{"compound": "TaMo", "space_group": "Fd-3m, No. 227", "system": "fixed WMo cell", "method": "rev-vdW-DF2", "bulk modulus [GPa]": 285}
{"compound": "BiSbTe2O7", "space_group": "C2/m", "method": "HSE06 hybrid DFT", "theoretical band gap [eV]": 3.66}
{"compound": "CaMn3SiGe3O12", "space_group": "R-3, No. 148", "system": "fixed CaCu3SiGe3O12 cell", "method": "DFT (PBEsol)", "net magnetic moment [μB per atom]": 0.75}
{"compound": "Cu2ZnTiSe4", "space_group": "I-42m, No. 121", "method": "SCAN+rVV10", "hole mass (harmonic mean over directions) [m_e]": 1.510}
{"compound": "Mo3Ir2Cu3", "space_group": "R32, No. 155", "method": "r2SCAN meta-GGA", "formation energy [eV per atom]": 0.13}
{"compound": "LiPbCoH6", "space_group": "P3m1", "method": "MACE-MPA-0 (machine-learned potential)", "lowest optical phonon at the zone centre (negative if imaginary) [cm⁻¹]": 51.38}
{"compound": "In2Sn7", "space_group": "P-31m, No. 162", "system": "(0001) in-plane biaxial strain of +1%", "method": "DFT (PBEsol)", "density of states within about 0.2 eV of the Fermi level [states/eV per atom]": 0.454, "mean in-plane stress, positive in tension [GPa]": 0.997}
{"compound": "Cu3AgZn2Si2Te8", "space_group": "C2, No. 5", "method": "TASK", "theoretical band gap [eV]": 0.93}
{"compound": "RbLiMoO4", "space_group": "P31c", "system": "-0.5% biaxial strain in the (0001) plane", "method": "HSE06 hybrid DFT", "volume [Å³ per atom]": 18.3}
{"compound": "Al8N2P4SbAs", "space_group": "Amm2, No. 38", "system": "-1.5% [001] uniaxial strain", "method": "r2SCAN meta-GGA", "density of states within about 0.4 eV of the Fermi level [states/eV per atom]": 0.039, "energy relative to the unstrained cell [meV/atom]": 1.051, "uniaxial stress, positive in tension [GPa]": -1.182}
{"compound": "InGa4AlP6", "space_group": "Pmm2", "method": "r2SCAN meta-GGA", "hole mass (harmonic mean over directions) [m_e]": 0.264}
{"compound": "YZr2Co3", "space_group": "P4/mmm, No. 123", "method": "DFT (PBEsol)", "remark": "doubtful", "density of states within about 0.2 eV of the Fermi level [states/eV per atom]": 0.941, "largest spin moment on one atom [μB]": 0.619}
{"compound": "MnFe8Pd2Ni", "space_group": "Pmm2, No. 25", "system": "+2.4% [001] uniaxial strain", "method": "BEEF-vdW", "remark": "doubtful", "density of states within about 0.4 eV of the Fermi level [states/eV per atom]": 1.041, "spin polarisation near the Fermi level [%]": -33.94, "largest spin moment on one atom [μB]": 2.828}
{"compound": "HfTaSnS6", "space_group": "P3m1, No. 156", "method": "r2SCAN+D3(BJ)", "density of states within about 0.2 eV of the Fermi level [states/eV per atom]": 0.251}
{"compound": "Te", "space_group": "R-3", "system": "at 0.5 GPa", "method": "HSE06 hybrid DFT", "change in volume [%]": -6.788}
{"compound": "WAlS4", "space_group": "Pmmm", "method": "DFT (PBEsol)", "density of states within about 0.4 eV of the Fermi level [states/eV per atom]": 0.419}